DFT results

Crystal; Space group; Case; Functional; Remark; Result
Pd7P3; R-3, No. 148; after r2SCAN structural relaxation; HSE06 + Boltzmann transport with a constant mean free path; not checked against measurements; "orbital MR (B ⊥ I, Bλ = 100 T nm, three-axis average) 3.3 %; orbital MR (B ⊥ I, Bλ = 1000 T nm, three-axis average) 74 %; longitudinal orbital magnetoresistance Δρ/ρ at Bℓ = 100 T nm, averaged over three axes 2.0 %; longitudinal orbital magnetoresistance Δρ/ρ at Bℓ = 1000 T nm, averaged over three axes 33 %"
amorphous Ta2O5 with an areal OH density of 4.7 groups/nm²; -; "reaction O-Hf(NEtMe)3* + H2O → O-Hf(NEtMe)2(OH)* + HNEtMe (co-reactant's ligand exchange; following O-H* + Hf(NEtMe)4 → O-Hf(NEtMe)3* + HNEtMe; the grafted Hf is bonded to one O and one OH of the surface), surface cell area 1.27 nm²"; HSE06-D3(BJ)//r²SCAN+rVV10; "not checked against measurements; one patch of a glass that a learned potential made"; "precursor-state adsorption energy before reaction (negative = bound) -0.84 eV; overall reaction energy, from separated reactants to separated products -0.10 eV; best-site reaction energy including product desorption, from separated reactants to separated products (best of the sites found) -0.58 eV; reaction energy from separated reactants to adsorbed products, before desorption -0.99 eV; desorption energy of the gaseous product 0.89 eV"